Simulation summary

According to PBEsol+D3(BJ), a (100)-oriented surface of tetragonal BaHgAsF in P4/nmm, #129 (t_film = 8.9 Å) has an electron affinity of 2.42 eV. According to r²SCAN+rVV10, trigonal TaWSe3Te in P3m1, #156 has a density of states within about 0.4 eV of the Fermi level of 0.390 states/eV per atom.